DFT results

| crystal | symmetry | method | mixing enthalpy with respect to Cm In4Te2SeS and Cm Ga4Te2SeS [meV atom⁻¹] |
|---|---|---|---|
| monoclinic InGa3Te2SeS | Cm | rev-vdW-DF2 | 34.63 |
| monoclinic In2Ga2Te2SeS | Cm | rev-vdW-DF2 | 7.886 |